* reaction CH3OH* → CH3* + OH* on Ru(0001) precovered with 1.3 dmbd per nm², 1.59 nm² cell, dmbd: 2,3-dimethylbutadiene: harmonic transition-state theory on RPBE//rev-vdW-DF2 (remark: only an estimate, as no saddle converged) lg(k$_{fwd}$/s⁻¹) at 200 °C -1.3, lg(k$_{fwd}$/s⁻¹) at 300 °C 1.2, lg(k$_{fwd}$/s⁻¹) at 400 °C 2.9, log10 of the backward rate constant in site⁻¹ s⁻¹ at 300 °C and unit coverages -4.0, log10 γ (reaction probability per gas-phase collision with the surface, no blocking by the layer, 300 °C) -15.6
* reaction of 1,3-cyclohexadiene (chd*) to cyclo[CH$_{2}$CHCHCHCHCH]* + H* on PF$_{3}$-covered Rh(111) with 3.0 PF$_{3}$ per nm², 1.01 nm² cell, chd: 1,3-cyclohexadiene: harmonic transition-state theory on rev-vdW-DF2 (remark: this method missed its lab check on clean surfaces' barriers; the saddle is mainly another motion than the bond's breaking; may be too fast, as any rise to the separated fragments isn't counted) lg(k$_{fwd}$/s⁻¹) at 200 °C 9.7, lg(k$_{fwd}$/s⁻¹) at 300 °C 10.3, lg(k$_{fwd}$/s⁻¹) at 400 °C 10.8
* splitting of adsorbed H$_{2}$ into 2 adsorbed hydrogen atoms on the iridium (111) surface carrying 7.8 CO species per square nanometer, periodic surface cell of 1.03 square nanometres: harmonic transition-state theory on r2SCAN+rVV10//rev-vdW-DF2 (remark: the same calculation in rev-vdW-DF2 missed its lab check on clean surfaces' barriers; DFT didn't follow the whole path) lg(k$_{fwd}$/s⁻¹) at 200 °C 10.5, lg(k$_{fwd}$/s⁻¹) at 300 °C 10.6, lg(k$_{fwd}$/s⁻¹) at 400 °C 10.7, log10 of the backward rate constant in site⁻¹ s⁻¹ at 300 °C and unit coverages 5.4, log10 γ (reaction probability per gas-phase collision with the surface, no blocking by the layer, 300 °C) -1.6
* elementary step HCOOH* → CHOH* + O* on I-covered Mo(321) with 5.4 preadsorbed I atoms per nm², periodic surface cell of 1.11 square nanometres: harmonic transition-state theory on optB88-vdW//rev-vdW-DF2 (remark: the same calculation in rev-vdW-DF2 missed its lab check on clean surfaces' barriers; the layer rearranges into a higher form than its reference, and a lower one may exist) lg(k$_{fwd}$/s⁻¹) at 200 °C 11.3, lg(k$_{fwd}$/s⁻¹) at 300 °C 11.6, lg(k$_{fwd}$/s⁻¹) at 400 °C 11.8, log10 of the backward rate constant in site⁻¹ s⁻¹ at 300 °C and unit coverages 2.6
* Al(CH$_{3}$)$_{2}$Cl* + CuCl* → Al(CH$_{3}$)$_{2}$Cl$_{2}$* + Cu* on Al/Cu-terminated θ-CuAl$_{2}$(101): harmonic transition-state theory on RPBE//rev-vdW-DF2 (remark: the surface itself rearranges; the path's real top is probably higher; only an estimate, as no saddle converged) log10(k$_{f}$/s⁻¹) at 200 °C, per site at unit coverages 6.4, log10(k$_{f}$/s⁻¹) at 300 °C, per site at unit coverages 7.4, log10(k$_{f}$/s⁻¹) at 400 °C, per site at unit coverages 8.1, log10 of the backward rate constant in site⁻¹ s⁻¹ at 300 °C and unit coverages 8.3